Calculated properties

* cubic In2O3, vacancy-Ti pair (VIn–TiIn), 6-fold O-coordinated In site (mean distance 2.18 Å) and 6-fold O-coordinated In site (mean distance 2.19 Å), total magnetic moment 1 μB for q = -1 and 0 μB for q = -2, metastable configuration for q = -1: HISS (remark: one charge is never the lowest (negative U)) ΔQ in the one-dimensional configuration coordinate diagram (-1/-2) 3.08 amu^½ Å, ΔR_max between charge states -1 and -2 0.17 angstrom
* β-Si3N4, Si-B pair (SiN–BSi), nitrogen site having 3 silicon neighbours, mean distance 1.73 Å, excess of spin-up over spin-down worth 0 μB at charge 0 and 1 μB at charge -1: DD-r²SCAN (remark: the same atoms are lower as another defect; one charge is never the lowest (negative U)) ΔQ in the one-dimensional configuration coordinate diagram (0/-1) 3.06 amu^½ Å, ΔR_max between charge states 0 and -1 0.46 angstrom
* α-quartz SiO2, Sn-F pair (SnSi–FO), N↑ − N↓ equivalent to 1 μB at q = 0 and 0 μB at q = -1, higher-lying local minimum at q = 0: HSE06 (remark: it has rearranged away from the named sites) ΔQ in the one-dimensional configuration coordinate diagram (0/-1) 6.56 amu^½ Å, ΔR_max between charge states 0 and -1 0.71 angstrom
* α-Al2O3, C replacing O (CO), net spin moment: 1 μB for charge +3, 0 μB for charge +2: HSE06 (remark: it has rearranged away from the named sites) ΔQ in the one-dimensional configuration coordinate diagram (+3/+2) 1.54 amu^½ Å, ΔR_max between charge states +3 and +2 0.20 angstrom
* diamond cubic Si in Fd-3m, Ge on Si's site next to In on Si's site, net spin 1 μB at charge 0 and 0 μB at charge -1: HSE06 ΔQ in the one-dimensional configuration coordinate diagram (0/-1) 1.30 amu^½ Å, ΔR_max between charge states 0 and -1 0.08 angstrom
* monoclinic HfO2 in P21/c, O-H pair (O_i–H_i), N↑ − N↓ equivalent to 0 μB at q = +1 and 1 μB at q = 0, higher-lying local minimum at q = 0: HSE06 (remark: one charge is never the lowest (negative U)) ΔQ in the one-dimensional configuration coordinate diagram (+1/0) 4.54 amu^½ Å, ΔR_max between charge states +1 and 0 0.46 angstrom
* wurtzite AlN in P63mc, Na on Al's site, net spin 2 μB at charge 0 and 1 μB at charge -1, in a metastable form at charge -1: HSE06 ΔQ in the one-dimensional configuration coordinate diagram (0/-1) 1.19 amu^½ Å, ΔR_max between charge states 0 and -1 0.12 angstrom
* ZrHfO4 in Pc, S replacing O (SO), O position, neighbour shell 2 Hf + 1 Zr averaging 2.11 Å, spin moment 1 μB at q = +3, 0 μB at q = +2, metastable at q = +3: r2SCAN (remark: one charge is never the lowest (negative U); one charge would lose its carrier to a band) ΔQ in the one-dimensional configuration coordinate diagram (+3/+2) 2.60 amu^½ Å, ΔR_max between charge states +3 and +2 0.23 angstrom